Computed values

| Compound | Space group | Method | Bulk modulus [GPa] |
|---|---|---|---|
| intermetallic NbRh$_2$Zn | I4/mmm, #139 | PBEsol | 232 |